| compound | space group | system | method | remark | result |
|---|---|---|---|---|---|
| hydroxylated wurtzite ZnO(0001) (5.6 bridging OH/nm²) | - | surface O atom (bonded to H and 2 Zn; accepting an H bond from O; 0.2 Å above the adsorbate-free surface's top heavy atom) beside intact adsorbed SiHCl3, at a coverage of 0.92/nm² | r²SCAN ΔSCF on r²SCAN+rVV10 geometries | its lab check passed, but had no case like this; the slab has an unscreened polarization field; at best metastable, as a reacted form is lower; a bond of the surface opens | final-state term of ΔEB(O 1s) relative to the substrate peak 1.08 eV |
| interstitial Zr inside the layer in free-standing monolayer ZrNCl (β) | - | - | rev-vdW-DF2 | the same atoms are lower as another defect; not checked against measurements | formation energy of the neutral defect relative to hcp Zr 3.32 eV |
| Si0.5Ge0.5(100)(2×1) with two Cl per dimer (one on each atom) | - | etch step (*Si)2SiCl2 → the surface without it + SiCl2(g) (SiCl2 leaving; once the site has reacted with 1 HCl), at the Si that starts bonded to Cl at 2.06, Cl at 2.07, Si at 2.36 and Si at 2.38 Å, whose 2.36 Å bond breaks, whose 2.38 Å bond breaks, 1.22 nm² cell | HSE06-D3(BJ)//r²SCAN+rVV10 | r2SCAN+rVV10 missed its lab check on desorption; includes the strain of a crowded layer; one random arrangement of the alloy; other bonds change too | energy change on reaction to the separated products 3.24 eV; desorption energy E_des of the volatile product 0.92 eV |
| ZrSiO4 | I41/amd | N on O's site, net spin 1 μB at charge +2 and 0 μB at charge +1, in a metastable form at charge +2 | HISS | one charge is never the lowest (negative U); the same atoms are lower as another defect; such values missed their lab check | vertical emission energy for recombination of a conduction band electron with the defect in charge state +2 4.25 eV; Franck-Condon photoionization energy for electron release from charge +1 7.33 eV; vertical photoluminescence energy for hole capture at charge +1 0.09 eV; optical ionization energy (vertical) for hole detrapping from charge +2 3.17 eV |
| cubic yttrium sesquioxide | Ia-3, No. 206 | hydrogen-aluminum pair (H_i–Al_Y), charge +2, spin 1/2, on the Y site with 6 O at a mean 2.28 Å, about C1 symmetry, nucleus: O with 1 Al at 1.82 Å and 3 Y at 2.37 to 2.60 Å, 2.83 Å from the atom with the most spin | r²SCAN on HSE06 geometries | in a test radical the isotropic part was over 25% off the all-electron value | isotropic hyperfine parameter a for ¹⁷O -10.7 MHz; electron–nuclear dipolar coupling constant T for ¹⁷O (A∥ = A_iso + 2T) -11.5 MHz |
| amorphous In-Ga-Zn oxide (In:Ga:Zn = 1:4:1) | - | O atom (bonded to 3 Ga; 3.30 Å from the defect) at interstitial H (charge -1; as H on metal; nearest metals Ga at 1.6 Å, Zn at 2.4 Å, Ga at 2.8 Å, Zn at 2.9 Å and Ga at 3.0 Å) | LAK on r²SCAN geometries | such values missed their lab check; a learned potential made the glass; usually not the lowest form at this charge | ¹⁷O quadrupole coupling C_Q (eQV_zz/h) 4.79 MHz |
| interstitial O near the interface of SiO2 on the polar faces of Al0.25Ga0.75N | - | 2.4 Å into the Al0.25Ga0.75N from interface 2, the N face, (000-1), of Al0.25Ga0.75N against SiO2, bonded to 2 Al + 2 Ga at charge +2, bonded to 2 Al + 1 Ga at charge -2, Fermi level at the VBM of Al0.25Ga0.75N, against O2 molecules | HSE06 | one site in one model; includes a wider rearrangement of the stack; not converged with the cell's size; an unsure charge correction; not checked against measurements | formation energy, charge state -2 5.43 eV |
| bare (0001) surface of α-Al2O3 | - | band of the C-H stretch of CH3 bonded to Si (the lower in wavenumber of 2 such; one mode per cell) at the reacting site after the step SiMe3Cl → SiMe3* + Cl*, supercell cross-section 1.4 nm² | rev-vdW-DF2 | other bonds also changed, which the equation doesn't show; the product may have lower forms | ⟨d⟩ of the stretching bonds 1.123 Å |
| bare GaAs film surface, (110) orientation | - | reaction SiH3(NiPr2) → SiH3* + NiPr2* (dissociative adsorption), periodic surface cell, 1.35 nm² | rev-vdW-DF2//r²SCAN+rVV10 | not checked against measurements | E_ads of the unreacted molecule (negative = bound) -0.71 eV; E(product) − E(separated reactants) -0.22 eV; ΔE_rxn from the separated reactants to the product, at the most favourable site found -0.26 eV |
| interstitial O near the interface of amorphous Al2O3 on amorphous InGaZn4O7 | - | 0.1 Å into the amorphous Al2O3 from interface 1, bonded to 2 O at charge +2, bonded to 2 Al + 3 Zn at charge -2 | r²SCAN | one site in one model; not converged with the cell's size; its depth differs with its charge; the same calculation in HSE06 missed its lab check | Hubbard U of the defect level, U_eff, with q = +1 as the middle charge state 0.24 eV |
| aqueous cleavage of the Ge-Si bond of GeH2-Si on an edge of a ten-atom cage cut from silicon and capped with H, as on a (100) face, with Si elsewhere (a cluster model of SiGe) by water | - | microsolvated by 3 additional waters, in pure water, direct adduct-free channel | ωB97M-V/SMD//B3LYP-D4 | this method missed its lab check; no saddle was found, so a constrained structure stands in for it | Gibbs free energy of the first transition state (Ge-O bond formation and Ge-Si bond cleavage) relative to the separated reactants at 25 °C 172.8 kJ/mol |
| gas-phase abstraction channel Ni(dmap)2 + OH → Ni(CH3N(CH2)CH2CH(CH3)O)(dmap) + H2O | - | dmap: 1-dimethylamino-2-propoxide | r²SCAN-D4//ωB97X-D3(BJ) (ωB97X-V for some structures) | the same calculation in ωB97M-V missed its lab check on transition metals' reaction enthalpies; spin-contaminated | enthalpy of reaction at 298 K -145.0 kJ/mol |
| a-GaZnO (Ga:Zn = 1:2) | - | O atom (bonded to 1 Ga and 3 Zn at 1.91 to 2.12 Å), defect-free, melt-quenched sample 7 | LAK on r²SCAN geometries | such values missed their lab check; a learned potential made the glass | ¹⁷O quadrupole coupling C_Q (eQV_zz/h) -3.37 MHz |
| α-cristobalite SiO2(101) surface with 4.9 single silanol groups per nm² | - | band of the Mo-O stretch of O bonded to Mo (one mode per cell) at the reacting site before the step O-MoOCl3* + NH3 → O-MoOCl2(NH2)* + HCl (earlier: MoOCl4 binds at O-H and loses Cl as HCl), supercell cross-section 1.6 nm² | PBEsol | not checked against measurements | IIR per cell (E ⊥ surface) 10 km/mol |
| GaP (F-43m) with Be replacing 1.56% of the Ga atoms (3.9×10²⁰ cm⁻³) | - | neutral dopants in a periodic supercell, undoped r2SCAN lattice parameters, without SOC | LAK on r²SCAN geometries | not checked against measurements | scattering potential of the dopant for valence band holes (product of cell volume and r.m.s. matrix element, wave vector change 0.50 Å⁻¹, 0.20 eV from the band edge) 22 eV Å³ |
| the aqueous cleavage of the Si-N bond of Si(NHSiH3)2(NH2)-NHSiH3 (a cluster model of silicon nitride) by HO2⁻ (keeping its O-O bond) | - | 3 further explicit waters, etchant at 1 mol/L, associative path | ωB97M-V/SMD//B3LYP-D4 | this method missed its lab check | electronic energy of the reactant complex relative to the isolated reactants -43.2 kJ/mol; electronic energy of TS1 (Si–O bond formation) relative to the isolated reactants -29.1 kJ/mol; electronic energy ΔE of the first intermediate (an adduct) with the separated reactants as zero -50.1 kJ/mol; ΔE(TS2, H transfer) relative to separated reactants -17.5 kJ/mol; electronic energy of the second reaction intermediate (adduct) measured from the reactants at infinite separation -30.1 kJ/mol; TS3 electronic energy (Si-N bond breaks, vs. free reactants) -25.2 kJ/mol |
| gaseous IrCp(vtms)(CO) | - | name: carbonyl(cyclopentadienyl)(vinyltrimethylsilane)iridium | B2GP-PLYP-D3(BJ)//ωB97X-D3(BJ) | not checked against measurements | vertical ionisation energy (VIE) 7.53 eV; adiabatic ionisation potential (AIP) 7.03 eV |
| NiSi (nickel monosilicide) | Pnma, No. 62 | random substitution of silicon by indium, 24% of Si sites, equivalent to 12.0 per 100 total lattice sites, no thermal vibrations, isotropic average | LDA + Kubo-Greenwood on PBEsol geometries | a cell changed shape, which a film might not allow | electrical resistivity in the T → 0 limit 53.1 μΩ-cm; ρ_res/c (c = defect concentration) 4.4 μΩ cm per % of sites |
| gaseous TaCl3(OiPr)2 | - | name: trichlorodiisopropoxotantalum | B2GP-PLYP-D3(BJ)//ωB97X-D3(BJ) | not checked against measurements | vertical ionisation energy (VIE) 10.29 eV; adiabatic ionisation potential (AIP) 9.08 eV; vertical electron affinity EA_v 0.93 eV; adiabatic EA 1.37 eV; vertical detachment energy (VDE) of the anion 1.78 eV |
| interstitial oxygen near the 4H-SiC(11-20)/SiO2 interface | - | 1.4 Å into the 4H-SiC from interface 1, bonded to 2 Si at charge +2, bonded to 3 Si at charge -2 | HSE06 | one site in one model; the defect moves or rebonds away from this site | net magnetic moment (spin only) in charge state 0 0.00 μ_B; closest-neighbor bond length of the O atom, to Si, charge state 0 1.599 Å; IAO atomic charge of O for the defect in charge state 0 -0.91 e |
| elementary reaction CH3C(CH3)CH3* → CH3C(CH2)CH3* + H* on Si-terminated WSi2(112) (tetragonal phase) at a preadsorbed Si coverage of 14.5 nm⁻² | - | cell cross-section 1.24 nm^2 | rev-vdW-DF2 | not checked against measurements; the surface itself rearranges; the layer rearranges into a lower form than its reference; an adsorbed state may be short-lived; the search may have missed a lower arrangement of the layer | reaction energy E_rxn, non-interacting separate adsorbates -0.58 eV |
| gas-phase dissociation AlMe2(acac) → AlMe(acac) + CH3 | - | acac: acetylacetonato | CCSD(T)//ωB97X-D3(BJ) | not checked against measurements | energy required to break the bond at T = 0 K 3.75 eV |
| (2×1)-reconstructed Si(100) surface with each dimer atom capped by a single H | - | etch step (*Si)2(*SiH)Si• + NF3(g) → (*Si)2(*SiH)SiF + NF2(g) (the dangling bond taking F from NF3), supercell cross-section 1.18 nm² | HSE06-D3(BJ)//r²SCAN+rVV10 | its k-points omit Γ, so the gap may be too wide | lowest unoccupied orbital energy ε_LUMO of the slab relative to E_vac (post-step, any volatile product removed) -3.61 eV |
| SiH3CH3* → SiH2CH3* + H* on CoSi(100) (Co/Si-terminated) with 0.6 nm⁻² of preadsorbed 1,4-diisopropyl-1,4-diazabutadiene | - | 1.56 nm² cell, iPr-dad: 1,4-diisopropyl-1,4-diazabutadiene | r²SCAN+rVV10//rev-vdW-DF2 | not checked against measurements; the energy of spin polarization is rev-vdW-DF2's; an adsorbed state may be short-lived; it may split as it lands; the slab's lower magnetic state isn't used | reaction energy E_rxn, non-interacting separate adsorbates -0.67 eV |